At the hybrid DFT (HSE06) level, a C dangling bond (backed by three C) with added H near the interface of SiO2 on diamond(111) (0.9 Å into the diamond from interface 1) (remark: one site in one model; a lower structure may be missing; not checked against measurements) shows a passivation reaction energy (negative if exothermic) exchanging atoms with H2 molecules (Fermi level at mid-gap of diamond) of -2.25 eV.
According to r2SCAN+rVV10, antipolar orthorhombic (Pbca) Hf0.5Zr0.5O2 with Ga on 12.5% of the cation sites and compensating vacancies on 3.12% of the O sites (clamped to the polar phase's (001) plane at -2% biaxial strain, in its own lowest orientation, one quasi-random Hf14Zr14Ga4O62 cell) has an effective number of nearest neighbors of Ga of 5.4, a mean bond length around Ga of 2.003 Å, an effective number of nearest neighbors of Hf of 6.5, a mean bond length around Hf of 2.117 Å, an effective number of nearest neighbors of Zr of 6.7 and a mean bond length around Zr of 2.145 Å.
At the r2SCAN+rVV10 on rescaled r2SCAN geometries level, hydrogen trapped by the silicon vacancy in WSi2 (tungsten disilicide) (I4/mmm) (H coordination: 1 W + 4 Si, incl. E_f of the Si vacancy, μ_H from H2(g), μ_Si from elemental Si) (remark: not checked against measurements; vacancy energies converge slowly with the cell's size in this crystal) shows an energy of solution ΔE_sol (ZPE not included) of 1.71 eV and a solution energy including r2SCAN zero-point energy of 1.73 eV.
According to TASK, a Si vacancy containing 4 H atoms close to the interface between Si3N4 and the underlying Si(001) (Si side of interface 1, d = 3.8 Å) (remark: one site in one model; one charge is only metastable; the same calculation in HSE06 missed its lab check) has a trap energy ET − EV for the +2/+1 transition, referenced to the Si valence band of -0.25 eV, a trap energy ET − EV for the +2/0 transition, referenced to the Si valence band of -0.63 eV and a trap energy ET − EV for the +1/0 transition, referenced to the Si valence band of -1.02 eV.
At the r2SCAN+rVV10 level, the band of the bend of CH bonded to two C and Ir (mixed with the C-C stretch of CH bonded to two C and Ir; bend of CH bonded to two C and Ru; the 3rd highest in wavenumber of 5 such; 2 modes per cell) at the reacting site after the step RuCp2 → Ru(C5H5)* + C5H5* on bare Ir(111) (1.0 nm² cell) (remark: such values missed their lab check in r2SCAN+rVV10; the product may have lower forms) shows an intensity-weighted band center in the harmonic approximation of 1062 1/cm.
At the hybrid DFT (HSE06) level, B_{Si}–B_{Si} in 3C-silicon carbide (F-43m) (3C polytype, charge -1, spin 1/2, about Cs symmetry, nucleus: B with 3 C at 1.65 to 1.66 Å, part of the defect, 2.48 Å from the atom with the most spin) (remark: in a test radical the isotropic part was over 25% off the all-electron value) shows an a_iso(¹¹B) of -3.53 MHz and a b(¹¹B) (A∥ = a + 2b) of 3.64 MHz.
At the hybrid DFT (HSE06) level, B_{Si}–S_{O} in α-quartz silica (P3221) (charge +2, spin 1/2, about C1 symmetry, nucleus: S with 1 O at 1.58 Å and 1 Si at 2.36 Å, part of the defect and with the most spin) (remark: the isotropic part lacks core polarization) shows a ³³S A-tensor eigenvalue with the smallest absolute value of -42.5 MHz, a principal component of A(³³S) with the second-largest magnitude of -49.3 MHz and a ³³S A-tensor eigenvalue with the largest absolute value of 194 MHz.
At the HSE06 on r2SCAN geometries level, a Zn atom (bonded to 4 O at 1.89 to 2.03 Å) in amorphous Ga-Zn oxide (Ga:Zn = 1:2) (defect-free, quenched sample 4) (remark: such values missed their lab check; a learned potential made the glass) shows a ⁶⁷Zn C_Q of -23.2 MHz.
According to DD-RSH-CAM, W on Mg's site in MgZnSe2 (P-4m2) (an ordered alloy) has a minimum W–Se interatomic distance in charge state +3 of 2.37 Å, a W off-site displacement, q = +3 of 0.01 Å, a minimum W–Se interatomic distance in charge state +2 of 2.44 Å, a W off-site displacement, q = +2 of 0.00 Å, a minimum W–Se interatomic distance in charge state +1 of 2.51 Å and a W off-site displacement, q = +1 of 0.04 Å.
According to RPBE//rev-vdW-DF2, the ALD surface step CH3OH* + Cl* → CH3O* + HCl* on Mo(321) with 7.2 nm⁻² of preadsorbed Cl (surface cell area 1.11 nm²) (remark: not checked against measurements) has an energy of reaction with all species adsorbed separately of 0.63 eV.
At the hybrid DFT (HSE06) level, an O vacancy near the amorphous SiO2/β-Ga2O3(-201) interface (site in the amorphous SiO2 film, 3.1 Å off interface 2, CN = 2 (Si)) (remark: one site in one model; one charge is only metastable; includes a wider rearrangement of the stack; its rebonding leaves an atom further out short of a bond; not converged with the cell's size; this method missed its lab check; includes rebonding) shows a vertical level above valence band of β-Ga2O3 (charge +1 to +2) of 1.19 eV, a reorganization energy in the final charge state, q = +1 → +2 of 3.29 eV and a configuration coordinate displacement ΔQ for the +2/+1 transition of 21.1 amu^½ Å.
According to r2SCAN on r2SCAN+rVV10 geometries, reacted NiCp2 (split into C5H5Ni (on N) and C5H5 (on Ti)) on pristine TiN (100) facet (surface coverage 0.86 nm⁻²) (remark: other products may be lower) has a Φ (with adsorbate) of 3.61 eV.
At the hybrid DFT (HSE06) level, V_O near the m-ZrO2(001)/a-SiO2 interface (layer: amorphous SiO2, distance from interface 2: 0.6 Å, bonded atoms: 1 Si + 1 Zr) (remark: one site in one model; not converged with the cell's size; this method missed its lab check) shows a CTL (+2/0) relative to the m-ZrO2 VBM of 3.72 eV, a (+2/0) charge-state transition energy measured downward from the bottom of the monoclinic ZrO2 conduction band of 1.49 eV, a trap energy ET − EV for the +2/0 transition, with respect to the a-SiO2 valence band of 4.34 eV and an Ec − E(+2/0), amorphous SiO2 of 3.13 eV.
According to HSE06 on r2SCAN geometries, an O atom (bonded to 1 In and 2 Ga at 1.89 to 2.10 Å) in amorphous In-Ga mixed oxide with a molar In-to-Ga ratio of 1:5 (undefected host, quenched structure no. 4) (remark: such values missed their lab check; a learned potential made the glass) has a C_Q(¹⁷O) of 6.39 MHz.
At the DFT (PBEsol) level, Ca-alloyed rock-salt BaO containing 2 Ca in place of Ba per 16 formula units (one quasi-random cell, stress-free, space group Fmm2, pseudocubic axes a ≤ b ≤ c) (remark: not checked against measurements; functionals disagree on whether it's polar; the cell is polar, so this may be a frozen ferroelectric's response; includes local shifts around the defects) shows a formal-charge ionic polarization of 10.4 μC/cm².
At the r2SCAN+rVV10 level, a (001)-oriented polar orthorhombic Hf0.5Zr0.5O2 film (space group Pca2_1) between two short-circuited RuAl(110) electrodes (8 cation planes thick, ordered alloy, CsCl-type RuAl strained to fit the film, abrupt single-domain model, polarization counted from cubic fluorite, with 1/2 O removed and 1/2 N added for each outermost cation at its top interface, polarized away from the top interface) (remark: not checked against measurements; includes any change in the interface's reconstruction) shows an energy change from the stoichiometric interface (relative to O2 and N2 at 0 K, uncorrected) of 2.48 eV per O replaced.